{"compound": "an NbOI2-type monolayer of NbOI2", "system": "at -4% biaxial strain, in a form with no polar shift, on the polar form's lattice", "method": "LDA", "remark": "not checked against measurements; it has no polar well", "E_rel (reference: polar structure) [meV per 8-atom cell]": 0.0}
{"compound": "dissociative electron capture by gaseous CHClBrI to give CClBrI⁻ and atomic hydrogen", "method": "CCSD(T)//ωB97X-D3(BJ)", "remark": "not checked against measurements", "thermochemical threshold at 0 K [eV]": 1.60}
{"compound": "SiO2 (nitrided) on SiC (4H polytype, polar planes)", "system": "O atom (bonded to 1 H at 0.97 Å and 1 Si at 1.60 Å with an angle of 125°; bonded to the added H; 1.2 Å into the amorphous SiO2 from the interface at the C face (000-1) of 4H-SiC) at interstitial H (charge 0; spin moment 1 μB; 1.0 Å into the amorphous SiO2 from the interface at the C face (000-1) of 4H-SiC) in a stack", "method": "HSE06 ΔSCF", "remark": "atoms' shifts narrowly missed their lab check; one small model of the interface; the mean of any spin-split line; the H stays a proton, with its electrons on the stack's own atoms", "change in the same atom's O 1s binding energy on introducing the defect [eV]": -0.01}
{"compound": "TiSi2", "space_group": "Fddd", "system": "migration of the platinum interstitial, cell setting with a < b < c", "method": "PBEsol on r2SCAN geometries", "remark": "not checked against measurements", "migration barrier in all three dimensions [eV]": 1.17, "E_sol of Pt at the highest saddle point (μ_Pt = E_bulk) [eV]": 2.93}
{"compound": "wurtzite AlN with B on 16.7% of the cation sites, with the dopants filling whole columns along c", "system": "stress-free, Al40B8N48 cell", "method": "LDA", "static k value perpendicular to the c-axis at fixed strain": 8.57, "κ33 (static, fixed strain)": 10.00}
{"compound": "amorphous indium gallium zinc oxide with an atomic ratio of In:Ga:Zn = 2:1:1", "system": "In atom (bonded to 6 O at 2.03 to 2.22 Å), no defects, quench #3", "method": "LAK on r2SCAN geometries", "remark": "such values missed their lab check, which had only other elements; a learned potential made the glass", "QCC C_Q for In-115 [MHz]": -117}
{"compound": "TiBr4 adsorbed on the Si-terminated TiSi(210) surface (b < c < a)", "method": "r2SCAN+rVV10//rev-vdW-DF2", "remark": "the same calculation in rev-vdW-DF2 missed its lab check", "binding energy to the surface (negative if bound) [eV]": -2.50, "formation energy (reference species: Ti(s), HBr(g), H2(g)) [eV]": -7.67}
{"compound": "gas-phase formation of CoH(CO)3 and CH2CHCH2SiH2SiH3 from Co(CH2CHCH2)(CO)3 and Si2H6 via ligand exchange", "method": "r2SCAN-D4//ωB97X-D3(BJ)", "remark": "not checked against measurements; DFT didn't confirm the whole path; a structure keeps a stray imaginary mode; part of the path wasn't followed, so the barrier may be higher", "activation enthalpy ΔH‡ at 298 K relative to separated reactants (singlet pathway) [kJ mol⁻¹]": 130.4}
{"compound": "CHOH* on Cl-precovered Mo(110), 8.9 Cl nm⁻²", "system": "slab cell with a surface area of 1.12 nm²", "method": "r2SCAN+rVV10//rev-vdW-DF2", "remark": "the same calculation in rev-vdW-DF2 missed its lab check on clean surfaces", "ΔE_form with CH4, H2O and H2 gases as the energy reference [eV]": 2.22}
{"compound": "non-crystalline HfO2 with 6.7 surface OH groups per square nanometer", "system": "HfI4 adsorbed on a full inhibitor layer of acetylacetone (enol) (bound by Hacac + OH* → C5H7O2* + H2O; 3.3 per nm²), less one molecule per cell,, 1.19 nm² surface unit cell, gas-phase pressure of 10 Pa", "method": "transition-state theory on rev-vdW-DF2//r2SCAN+rVV10", "remark": "not checked against measurements; one patch of a glass that a learned potential made; with estimated vibrations", "log10 θeq of the intact molecule at 250 °C, neglecting reactions": -5.3}
{"compound": "B2 ScAg", "space_group": "Pm-3m", "system": "r2SCAN-relaxed structure", "method": "HSE06", "ρ₀λ product (constant mean free path approximation) [×10⁻¹⁶ Ω m²]": 9.40}
{"compound": "polar Pca2₁ HfO2 with cation-site fractions of 6.25% La and 6.25% Nb", "system": "stress-free, one Hf28La2Nb2O64 SQS, most favourable unconstrained ferroelectric reversal path identified in a cell of 32 f.u.", "method": "HSE06 on r2SCAN+rVV10 geometries", "remark": "not checked against measurements", "energy barrier for polarization reversal [meV per formula unit]": 36.7}
{"compound": "bare Ir(111)", "system": "surface Ir atom (bonded to 9 Ir, and to Cl of the adsorbate; level with the adsorbate-free surface's top heavy atom; one of 3 alike) beside the adsorbed product of the step HfCl4 → HfCl3* + Cl*, coverage 0.98 per nm²", "method": "r2SCAN+rVV10", "remark": "the product may have lower forms", "shortest Ir-Ir bond distance [Å]": 2.64, "upper end of the Ir–Ir bond-length range [Å]": 2.81, "Ir–Cl bond length to the adsorbate [Å]": 2.50}
{"compound": "acac loss from adsorbed SiCl3OC(CH3)(CHC(CH3)(O)), giving acac* + SiCl3*, on Co/Si-terminated CoSi(100)", "system": "acac: acetylacetonate", "method": "RPBE//rev-vdW-DF2", "remark": "a lower, chelated state may have been missed; only an estimate, as no saddle converged", "Ea from the adsorbed reactant [eV]": 0.79}
{"compound": "hydrolytic cleavage of the silicon–carbon bond in Si(OH)3-CH2SiH3 (a molecular model for SiC or SiCO) by H3O⁺ in aqueous acid", "system": "plus 3 explicit H2O, etchant conc. 1 M, proceeding directly with no adduct on a path other than the lowest found", "method": "PBE0-D3(BJ)/SMD//B3LYP-D4", "remark": "this method missed its lab check; probably too high, as the hydronium must stay beside the bond", "effective activation Gibbs energy at 25 °C (maximum rise above the lowest preceding minimum, reactants included) [kJ mol⁻¹]": 153.4}
{"compound": "InGaZnO4 in the amorphous state", "system": "reaction Ga-O + HF → Ga-F + H-O of one molecule with one Ga-O bond, at one 1.91 Å bond of the attacked GaO5 unit, selected for low transition-state energy, the leaving O bound to 2 Ga and 1 In at 104° and 105° from the bond", "method": "PBE0-D3(BJ) on r2SCAN+rVV10 geometries", "remark": "a learned potential made the glass", "calculated Eg (Γ point, unreacted cell without the molecule) [eV]": 3.34}
{"compound": "hydroxylated α-Al2O3(0001), with 15.3 bridging OH per nm²", "system": "band of the antisymmetric Mo-F stretch of F bonded to Mo (4 modes per cell) at the reacting site before the step O-MoF5* + H2O → O-MoF4(OH)* + HF (earlier: MoF6 binds at O-H and loses F as HF), 1.4 nm² cell", "method": "PBEsol", "remark": "not checked against measurements; less sure, as it couples to atoms that were held; rough, from few k-points", "IR intensity per cell summed over both in-plane directions [km/mol]": 580}
{"compound": "the aqueous cleavage of the Si-N bond of Si(NH2)2F-NHSiH3 (a cluster model of silicon nitride) by water", "system": "6 further explicit waters, in pure water, associative path", "method": "ωB97M-V/SMD//B3LYP-D4", "remark": "this method missed its lab check; the change with temperature is unreliable; ωB97M-V's Si-N barriers are far below those from measured etch rates", "effective activation Gibbs energy at 80 °C (maximum rise above the lowest preceding minimum, reactants included) [kJ mol⁻¹]": 71.7, "log10 of the reaction rate per bond in 1/s from the Eyring equation for pure water at 80 °C": 2.3, "effective activation Gibbs energy at 160 °C (maximum rise above the lowest preceding minimum, reactants included) [kJ mol⁻¹]": 89.3, "log10 of the reaction rate per bond in 1/s from the Eyring equation for pure water at 160 °C": 2.2}
{"compound": "single Li atom on free-standing graphene with a V_C monovacancy, 6% biaxial tensile strain", "method": "rev-vdW-DF2 on r2SCAN+rVV10 geometries", "remark": "the same calculation in r2SCAN+rVV10 missed its lab check", "−ΔE_ads at the most stable site, relative to the free atom [eV]": 3.44, "transition-state energy for penetration relative to the free atom [eV]": -2.27, "ΔE at the most stable site, relative to an adatom on the defect-free sheet [eV]": -1.61, "ΔETS for passing through the sheet (ref. adatom on pristine sheet) [eV]": -0.44}
{"compound": "one Rh atom on free-standing graphene with a four-atom vacancy (one C plus its three nearest neighbours removed) whose 6 rim atoms each carry one H", "system": "adsorption geometry, 74-atom sheet under periodic boundary conditions", "method": "r2SCAN+rVV10", "electron work function at the surface on the atom's side [eV]": 4.24}
{"compound": "the gas-phase dissociative ionization e⁻ + SiH2(OSiH3) → SiH2 + SiH3O⁺ (rearranged) + 2 e⁻", "method": "PBE0-D3(BJ)//ωB97X-D3(BJ)", "remark": "not checked against measurements", "thermochemical threshold at 0 K [eV]": 10.79}
{"compound": "aqueous [Ta(O2)(OH)4(H2O)]⁻", "system": "distorted pentagonal bipyramidal, singlet, ligand bound by 2 O; ligand, in any protonation state: peroxide", "method": "B3LYP-D4/C-PCM with no outer waters", "Ta-O(ligand) coordination bond length [Å]": 2.013, "shortest distance from Ta to a coordinated hydroxide oxygen [Å]": 2.001, "maximum Ta–OH bond distance [Å]": 2.038, "Ta–Ow bond distance [Å]": 2.335}
{"compound": "the gas-phase reaction Al(CF3)Cl2 → Al(CF3)Cl + Cl", "method": "a collision-limit estimate on ωB97M(2)//PBE0-D3(BJ)", "remark": "not checked against measurements", "log10 k∞ (s⁻¹), upper bound, 200 °C": -36.7, "log10 k∞ (s⁻¹), upper bound, 300 °C": -27.3, "log10 k∞ (s⁻¹), upper bound, 400 °C": -20.8}
{"compound": "Al(CH3)3I adsorbed on Al-terminated θ-CuAl2(001)", "method": "RPBE//rev-vdW-DF2", "remark": "the same calculation in rev-vdW-DF2 missed its lab check; some starts fell apart, so it may be short-lived", "formation energy (reference phases: Al(s), CH4(g), HI(g), H2(g)) [eV]": 0.61}